Simulation summary

crystal & space group & case & functional & result \\
\hline
GeSi & P63mc & - & r2SCAN & electronic permittivity by r2SCAN 12.89 \\
Sc$_{2}$TiB$_{4}$O & R$\bar{3}$m, No. 166 & - & r2SCAN & formation energy -1.6 eV/atom \\
Ge$_{3}$Si & P3m1, No. 156 & - & r2SCAN & magnetic moment 0.0 μB/atom \\
AlWO$_{4}$ & Pmn2$_{1}$, No. 31 & temperature: 300 & Boltzmann equation in r2SCAN+U & mean lattice thermal conductivity at 300 K by the Boltzmann equation in r2SCAN+U 13.95 W/(m K); lattice thermal conductivity in r2SCAN+U at 300 K in the worst direction 7.87 W/(m K); ratio of the lattice thermal conductivity in r2SCAN+U at 300 K in the best direction to that in the worst 3.2; mean width of the phonons, as a share of their frequency, in r2SCAN+U at 300 K 1.4 %; share of the lattice thermal conductivity that is tunnelling between modes at 300 K by the Boltzmann equation in r2SCAN+U 2.96 % \\
NaMgN & P4/nmm, No. 129 & - & r2SCAN & magnetic moment 0.0 μB/atom \\
HfH$_{3}$ & Pm$\bar{3}$n, No. 223 & - & r2SCAN & formation energy -0.3 eV/atom \\
Rb$_{2}$Sn$_{2}$O$_{3}$ & Pmmn, No. 59 & - & r2SCAN & density 4.65 g/cm³; energy above competing phases -62 meV/atom; cohesive energy 3.93 eV/atom \\
RaPbSi & Pmn2$_{1}$, No. 31 & - & r2SCAN & bulk modulus 25 GPa \\
KBaP & Pnma, No. 62 & temperature: 300 & r2SCAN+rVV10 & lattice thermal conductivity along c at 300 K by the Boltzmann equation in r2SCAN 1.17 W/(m K) \\
Si$_{5}$P$_{6}$H$_{2}$ & I$\bar{4}$3m, No. 217 & - & r2SCAN & magnetic moment 0.0 μB/atom \\
NaZn2O2 & I4/mmm & - & r2SCAN & least plasma energy over polarisations 2.72 eV; ratio of the second-greatest to the greatest of the three principal plasma energies 1; share of sunlight that a flat surface absorbs 43 %; transmittance of daylight through a film 10 nm thick 95 %; plasmonic quality −ε1/ε2 at 633 nm 1.86; reflectance at 633 nm 61 % \\
Ca$_{9}$Sn$_{3}$O$_{2}$ & P$\bar{3}$m1, No. 164 & - & r2SCAN & lattice thermal conductivity in its best direction at 300 K by the Boltzmann equation in r2SCAN 4.35 W/(m K) \\
Ba$_{2}$IrH$_{5}$ & P4/nmm, No. 129 & - & r2SCAN with the gap of HSE06, with independent particles & film's extinction coefficient k at 248 nm 0.79; film's refractive index n at 248 nm 2.31 \\
YScTe$_{2}$SeS & P1, No. 1 & - & r2SCAN & bulk modulus 49 GPa \\
Cu2BeTiSe4 & I-4 & temperature: 300 & Boltzmann equation in PET-MAD, on a structure that the potential relaxed and DFT didn't & mean lattice thermal conductivity at 300 K by the Boltzmann equation in a learned potential 3.20 W/(m K); lattice thermal conductivity in its best direction at 300 K by the Boltzmann equation in a learned potential 3.39 W/(m K); lattice thermal conductivity in its worst direction at 300 K by the Boltzmann equation in a learned potential 3.11 W/(m K); ratio of the best direction's lattice thermal conductivity to the worst's at 300 K by the Boltzmann equation in a learned potential 1.09; mean lattice thermal conductivity with one isotope of each element at 300 K by the Boltzmann equation in a learned potential 3.24 W/(m K); mean width of the phonons, as a share of their frequency, at 300 K by the Boltzmann equation in a learned potential 1.80 % \\
beta-NiNb$_{2}$O$_{6}$ & - & - & HSE06, on the structure from r2SCAN+U & electronic permittivity 5.07 \\